Relaxed structures from a DFT study of CH2NCHCH adsorbed on Al-terminated Ni2Al3(10-11)

They can include metastable forms and reference structures, such as a clean host or a free molecule. Learned potentials proposed many of the starting structures, and made any amorphous part.

A slab (Al60C3H4NNi30), relaxed in rev-vdW-DF2 with the first 50 atoms held:
98
Lattice="11.7163 0 0 -5.5533 10.3166 0 0 0 25" pbc="T T F"
Al 5.361 1.13 6
Al 1.908 3.193 6
Al -1.546 5.256 6
Al 6.716 7.32 6
Al 3.262 9.383 6
Al 2.685 0.572 6.107
Al 8.154 1.882 6.054
Al -0.769 2.635 6.107
Al 4.7 3.946 6.054
Al 7.493 4.698 6.107
Al 1.246 6.009 6.054
Al 4.039 6.762 6.107
Al -2.208 8.072 6.054
Al 0.585 8.825 6.107
Al 6.055 10.136 6.054
Ni 9.837 0.777 7.418
Ni 6.383 2.841 7.418
Ni 2.929 4.904 7.418
Ni -0.524 6.967 7.418
Ni -3.978 9.031 7.418
Ni 7.162 0.221 7.528
Ni 3.708 2.284 7.528
Ni 0.254 4.348 7.528
Ni -3.2 6.411 7.528
Ni 5.063 8.474 7.528
Al 2.598 0.427 8.839
Al -0.856 2.49 8.839
Al 7.407 4.553 8.839
Al 3.953 6.617 8.839
Al 0.499 8.68 8.839
Al 5.391 1.179 8.892
Al 8.184 1.932 8.946
Al 1.937 3.243 8.892
Al 4.73 3.995 8.946
Al -1.517 5.306 8.892
Al 1.276 6.059 8.946
Al 6.746 7.369 8.892
Al -2.178 8.122 8.946
Al 3.292 9.433 8.892
Al 6.085 10.185 8.946
Ni 7.074 0.074 10.257
Ni 3.62 2.138 10.257
Ni 0.166 4.201 10.257
Ni -3.287 6.264 10.257
Ni 4.975 8.328 10.257
Ni 0.945 1.582 10.366
Ni 9.207 3.645 10.366
Ni 5.753 5.708 10.366
Ni 2.299 7.771 10.366
Ni -1.155 9.835 10.366
Al -2.251 8.003 11.649
Al 2.603 0.432 11.725
Al 8.105 1.784 11.677
Al -0.821 2.516 11.738
Al 4.651 3.874 11.65
Al 7.403 4.567 11.696
Al -1.512 5.367 11.736
Al 1.171 5.892 11.686
Al 3.962 6.61 11.678
Al 6.799 7.418 11.739
Al 0.501 8.745 11.742
Al 3.365 9.476 11.707
Al 6.02 10.046 11.709
Al 5.401 1.234 11.772
Al 1.974 3.275 11.791
Ni 2.186 7.633 13.002
Ni 9.133 3.505 13.131
Ni 5.627 5.498 13.239
Ni -0.468 7.029 13.198
Ni 9.891 0.843 13.251
Ni 0.829 1.398 13.281
Ni 6.447 2.928 13.287
Ni 2.965 5.052 13.338
Ni -3.935 9.156 13.322
Ni -1.261 9.631 13.282
Al 2.971 9.524 14.306
Al 2.812 0.782 14.445
Al 5.571 0.986 14.444
Al 4.449 3.537 14.382
Al 7.63 4.836 14.408
Al -1.344 5.176 14.409
Al 4.073 7.006 14.367
Al 6.713 7.311 14.392
Al -2.383 7.715 14.389
Al 8.127 1.816 14.528
Al 1.719 3.347 14.476
Al -0.825 2.591 14.559
Al 1.267 6.108 14.69
Al 0.534 8.644 14.67
Al 5.858 9.905 14.669
N 3.662 8.483 15.841
C 1.399 7.586 16.296
C 4.861 9.204 16.39
C 2.687 7.975 16.692
H 5.474 8.526 17.011
H 4.499 10.032 17.029
H 0.792 7.273 17.158
H 3.007 7.88 17.742

A slab (Al60C3H4NNi30), relaxed in rev-vdW-DF2 with the first 50 atoms held:
98
Lattice="11.7163 0 0 -5.5533 10.3166 0 0 0 25" pbc="T T F"
Al 5.361 1.13 6
Al 1.908 3.193 6
Al -1.546 5.256 6
Al 6.716 7.32 6
Al 3.262 9.383 6
Al 2.685 0.572 6.107
Al 8.154 1.882 6.054
Al -0.769 2.635 6.107
Al 4.7 3.946 6.054
Al 7.493 4.698 6.107
Al 1.246 6.009 6.054
Al 4.039 6.762 6.107
Al -2.208 8.072 6.054
Al 0.585 8.825 6.107
Al 6.055 10.136 6.054
Ni 9.837 0.777 7.418
Ni 6.383 2.841 7.418
Ni 2.929 4.904 7.418
Ni -0.524 6.967 7.418
Ni -3.978 9.031 7.418
Ni 7.162 0.221 7.528
Ni 3.708 2.284 7.528
Ni 0.254 4.348 7.528
Ni -3.2 6.411 7.528
Ni 5.063 8.474 7.528
Al 2.598 0.427 8.839
Al -0.856 2.49 8.839
Al 7.407 4.553 8.839
Al 3.953 6.617 8.839
Al 0.499 8.68 8.839
Al 5.391 1.179 8.892
Al 8.184 1.932 8.946
Al 1.937 3.243 8.892
Al 4.73 3.995 8.946
Al -1.517 5.306 8.892
Al 1.276 6.059 8.946
Al 6.746 7.369 8.892
Al -2.178 8.122 8.946
Al 3.292 9.433 8.892
Al 6.085 10.185 8.946
Ni 7.074 0.074 10.257
Ni 3.62 2.138 10.257
Ni 0.166 4.201 10.257
Ni -3.287 6.264 10.257
Ni 4.975 8.328 10.257
Ni 0.945 1.582 10.366
Ni 9.207 3.645 10.366
Ni 5.753 5.708 10.366
Ni 2.299 7.771 10.366
Ni -1.155 9.835 10.366
Al 4.693 3.872 11.645
Al 1.211 5.925 11.635
Al 2.606 0.438 11.72
Al 8.088 1.799 11.656
Al -0.838 2.521 11.703
Al 1.991 3.288 11.734
Al -1.476 5.365 11.728
Al 4.002 6.647 11.741
Al -2.272 8.007 11.658
Al 0.511 8.706 11.706
Al 3.31 9.487 11.707
Al 5.979 10.036 11.709
Al 5.402 1.225 11.76
Al 7.447 4.63 11.802
Al 6.764 7.423 11.802
Ni 9.872 0.864 13.132
Ni 0.849 1.436 13.134
Ni 9.114 3.467 13.148
Ni 2.994 4.986 13.24
Ni -0.493 7.081 13.25
Ni 2.197 7.567 13.177
Ni -1.261 9.647 13.22
Ni 6.474 2.89 13.252
Ni 5.684 5.503 13.326
Ni -4.031 9.2 13.398
Al 5.438 1.081 14.443
Al 1.899 3.202 14.402
Al 4.539 3.613 14.384
Al -1.613 5.272 14.381
Al 1.048 5.72 14.399
Al -2.425 7.822 14.435
Al 3.361 9.328 14.355
Al 2.75 0.69 14.458
Al -0.737 2.684 14.518
Al 4.025 6.753 14.528
Al 6.606 7.396 14.508
Al 0.68 8.885 14.454
Al 8.119 1.637 14.555
Al 11.391 0.025 14.839
Al 7.497 4.545 14.787
C -0.74 1.492 16.264
N 8.617 2.343 16.262
C 7.807 3.525 16.608
C 9.842 2.199 16.787
H 0.119 1.66 16.933
H 6.825 3.207 17.001
H 8.315 4.13 17.378
H 10.029 2.829 17.674

A slab (Al60C3H4NNi30), relaxed in rev-vdW-DF2 with the first 50 atoms held:
98
Lattice="11.7163 0 0 -5.5533 10.3166 0 0 0 25" pbc="T T F"
Al 5.361 1.13 6
Al 1.908 3.193 6
Al -1.546 5.256 6
Al 6.716 7.32 6
Al 3.262 9.383 6
Al 2.685 0.572 6.107
Al 8.154 1.882 6.054
Al -0.769 2.635 6.107
Al 4.7 3.946 6.054
Al 7.493 4.698 6.107
Al 1.246 6.009 6.054
Al 4.039 6.762 6.107
Al -2.208 8.072 6.054
Al 0.585 8.825 6.107
Al 6.055 10.136 6.054
Ni 9.837 0.777 7.418
Ni 6.383 2.841 7.418
Ni 2.929 4.904 7.418
Ni -0.524 6.967 7.418
Ni -3.978 9.031 7.418
Ni 7.162 0.221 7.528
Ni 3.708 2.284 7.528
Ni 0.254 4.348 7.528
Ni -3.2 6.411 7.528
Ni 5.063 8.474 7.528
Al 2.598 0.427 8.839
Al -0.856 2.49 8.839
Al 7.407 4.553 8.839
Al 3.953 6.617 8.839
Al 0.499 8.68 8.839
Al 5.391 1.179 8.892
Al 8.184 1.932 8.946
Al 1.937 3.243 8.892
Al 4.73 3.995 8.946
Al -1.517 5.306 8.892
Al 1.276 6.059 8.946
Al 6.746 7.369 8.892
Al -2.178 8.122 8.946
Al 3.292 9.433 8.892
Al 6.085 10.185 8.946
Ni 7.074 0.074 10.257
Ni 3.62 2.138 10.257
Ni 0.166 4.201 10.257
Ni -3.287 6.264 10.257
Ni 4.975 8.328 10.257
Ni 0.945 1.582 10.366
Ni 9.207 3.645 10.366
Ni 5.753 5.708 10.366
Ni 2.299 7.771 10.366
Ni -1.155 9.835 10.366
Al 8.11 1.809 11.64
Al 4.664 3.861 11.633
Al 1.188 5.939 11.616
Al -2.25 7.977 11.64
Al 2.616 0.457 11.733
Al -0.838 2.533 11.737
Al 1.986 3.315 11.658
Al 7.407 4.572 11.714
Al 0.502 8.688 11.707
Al 6.001 10.047 11.672
Al 5.415 1.216 11.767
Al -1.5 5.321 11.838
Al 4.009 6.683 11.764
Al 6.789 7.399 11.764
Al 3.308 9.499 11.756
Ni 2.989 4.975 13.128
Ni 0.836 1.425 13.206
Ni 9.097 3.458 13.218
Ni 2.236 7.59 13.167
Ni -1.272 9.628 13.209
Ni 9.91 0.874 13.295
Ni 6.444 2.905 13.263
Ni 5.611 5.533 13.254
Ni -0.515 7.045 13.278
Ni -3.961 9.098 13.27
Al 2.038 3.137 14.277
Al 1.132 5.834 14.337
Al 7.968 1.524 14.4
Al 4.564 3.694 14.404
Al 7.53 4.808 14.441
Al -2.443 7.756 14.414
Al 0.685 8.904 14.426
Al 3.409 9.25 14.424
Al 2.698 0.571 14.506
Al 5.308 1.113 14.468
Al -0.705 2.727 14.536
Al 6.479 7.381 14.452
Al 5.971 9.999 14.527
Al -1.584 5.249 14.64
Al 3.832 6.515 14.842
C -0.596 4.143 16.109
N 1.432 5.464 16.158
C 2.757 5.942 16.607
H -1.299 3.712 16.844
C 0.587 4.646 16.763
H 3.27 5.178 17.216
H 2.621 6.845 17.227
H 0.813 4.351 17.802

A slab (Al60C3H4NNi30), relaxed in rev-vdW-DF2 with the first 50 atoms held:
98
Lattice="11.7163 0 0 -5.5533 10.3166 0 0 0 25" pbc="T T F"
Al 5.361 1.13 6
Al 1.908 3.193 6
Al -1.546 5.256 6
Al 6.716 7.32 6
Al 3.262 9.383 6
Al 2.685 0.572 6.107
Al 8.154 1.882 6.054
Al -0.769 2.635 6.107
Al 4.7 3.946 6.054
Al 7.493 4.698 6.107
Al 1.246 6.009 6.054
Al 4.039 6.762 6.107
Al -2.208 8.072 6.054
Al 0.585 8.825 6.107
Al 6.055 10.136 6.054
Ni 9.837 0.777 7.418
Ni 6.383 2.841 7.418
Ni 2.929 4.904 7.418
Ni -0.524 6.967 7.418
Ni -3.978 9.031 7.418
Ni 7.162 0.221 7.528
Ni 3.708 2.284 7.528
Ni 0.254 4.348 7.528
Ni -3.2 6.411 7.528
Ni 5.063 8.474 7.528
Al 2.598 0.427 8.839
Al -0.856 2.49 8.839
Al 7.407 4.553 8.839
Al 3.953 6.617 8.839
Al 0.499 8.68 8.839
Al 5.391 1.179 8.892
Al 8.184 1.932 8.946
Al 1.937 3.243 8.892
Al 4.73 3.995 8.946
Al -1.517 5.306 8.892
Al 1.276 6.059 8.946
Al 6.746 7.369 8.892
Al -2.178 8.122 8.946
Al 3.292 9.433 8.892
Al 6.085 10.185 8.946
Ni 7.074 0.074 10.257
Ni 3.62 2.138 10.257
Ni 0.166 4.201 10.257
Ni -3.287 6.264 10.257
Ni 4.975 8.328 10.257
Ni 0.945 1.582 10.366
Ni 9.207 3.645 10.366
Ni 5.753 5.708 10.366
Ni 2.299 7.771 10.366
Ni -1.155 9.835 10.366
Al 2.594 0.436 11.704
Al 8.109 1.783 11.667
Al -0.825 2.514 11.742
Al 4.656 3.875 11.65
Al 7.412 4.577 11.713
Al -1.506 5.362 11.748
Al 1.179 5.884 11.697
Al 3.968 6.624 11.69
Al 6.793 7.431 11.718
Al -2.253 7.991 11.652
Al 0.489 8.707 11.691
Al 3.341 9.466 11.745
Al 6.005 10.046 11.703
Al 5.413 1.229 11.769
Al 1.984 3.272 11.769
Ni 2.186 7.623 13.041
Ni 9.131 3.479 13.145
Ni -1.276 9.675 13.195
Ni 9.885 0.813 13.274
Ni 0.821 1.403 13.26
Ni 6.436 2.936 13.297
Ni 2.954 5.037 13.296
Ni 5.64 5.513 13.262
Ni -0.433 7.018 13.261
Ni -3.916 9.14 13.304
Al 2.773 0.773 14.436
Al 1.691 3.356 14.434
Al 4.436 3.588 14.391
Al 7.634 4.78 14.449
Al -1.34 5.161 14.422
Al 4.078 6.898 14.406
Al 6.817 7.266 14.365
Al -2.321 7.767 14.408
Al 3.058 9.443 14.407
Al 5.45 1.068 14.465
Al 8.08 1.739 14.487
Al 0.55 8.81 14.467
Al -0.837 2.569 14.568
Al 5.932 9.917 14.637
Al 1.324 6.114 14.781
N 3.851 8.28 15.824
C 5.032 9.066 16.323
C 1.844 6.986 16.528
C 2.902 7.805 16.792
H 5.706 8.417 16.913
H 4.661 9.864 16.996
H 1.243 6.78 17.425
H 3.097 8.195 17.801

A slab (Al60C3H4NNi30), relaxed in rev-vdW-DF2 with the first 50 atoms held:
98
Lattice="11.7163 0 0 -5.5533 10.3166 0 0 0 25" pbc="T T F"
Al 5.361 1.13 6
Al 1.908 3.193 6
Al -1.546 5.256 6
Al 6.716 7.32 6
Al 3.262 9.383 6
Al 2.685 0.572 6.107
Al 8.154 1.882 6.054
Al -0.769 2.635 6.107
Al 4.7 3.946 6.054
Al 7.493 4.698 6.107
Al 1.246 6.009 6.054
Al 4.039 6.762 6.107
Al -2.208 8.072 6.054
Al 0.585 8.825 6.107
Al 6.055 10.136 6.054
Ni 9.837 0.777 7.418
Ni 6.383 2.841 7.418
Ni 2.929 4.904 7.418
Ni -0.524 6.967 7.418
Ni -3.978 9.031 7.418
Ni 7.162 0.221 7.528
Ni 3.708 2.284 7.528
Ni 0.254 4.348 7.528
Ni -3.2 6.411 7.528
Ni 5.063 8.474 7.528
Al 2.598 0.427 8.839
Al -0.856 2.49 8.839
Al 7.407 4.553 8.839
Al 3.953 6.617 8.839
Al 0.499 8.68 8.839
Al 5.391 1.179 8.892
Al 8.184 1.932 8.946
Al 1.937 3.243 8.892
Al 4.73 3.995 8.946
Al -1.517 5.306 8.892
Al 1.276 6.059 8.946
Al 6.746 7.369 8.892
Al -2.178 8.122 8.946
Al 3.292 9.433 8.892
Al 6.085 10.185 8.946
Ni 7.074 0.074 10.257
Ni 3.62 2.138 10.257
Ni 0.166 4.201 10.257
Ni -3.287 6.264 10.257
Ni 4.975 8.328 10.257
Ni 0.945 1.582 10.366
Ni 9.207 3.645 10.366
Ni 5.753 5.708 10.366
Ni 2.299 7.771 10.366
Ni -1.155 9.835 10.366
Al -0.875 2.468 11.632
Al -2.251 7.986 11.638
Al 2.619 0.411 11.664
Al 8.108 1.808 11.652
Al 4.629 3.868 11.666
Al 7.41 4.574 11.715
Al 1.182 5.919 11.688
Al 0.517 8.693 11.693
Al 5.984 9.99 11.689
Al 5.419 1.233 11.768
Al 1.94 3.286 11.77
Al -1.485 5.349 11.796
Al 3.964 6.646 11.764
Al 6.792 7.396 11.768
Al 3.293 9.481 11.754
Ni 0.861 1.396 13
Ni 9.929 0.809 13.231
Ni 5.626 5.545 13.216
Ni -0.482 7.094 13.235
Ni 2.205 7.578 13.232
Ni -1.225 9.664 13.159
Ni 6.463 2.942 13.3
Ni 9.102 3.514 13.256
Ni -3.97 9.145 13.298
Ni 2.89 4.927 13.353
Al -0.745 2.636 14.28
Al 2.764 0.617 14.38
Al 8.03 1.522 14.39
Al 6.486 7.504 14.448
Al -2.406 7.821 14.394
Al 0.697 8.936 14.436
Al 3.516 9.257 14.429
Al 5.379 1.12 14.472
Al 1.897 3.045 14.491
Al 4.55 3.687 14.458
Al 7.53 4.891 14.469
Al -1.559 5.317 14.558
Al 1.083 5.86 14.571
Al 3.981 6.656 14.603
Al 11.687 -0.001 14.799
N 0.359 2.747 15.915
C -0.03 5.123 16.145
C 0.217 1.337 16.448
C 0.051 3.844 16.689
H -0.283 5.896 16.887
H 1.107 1.082 17.05
H -0.667 1.309 17.11
H -0.165 3.646 17.749
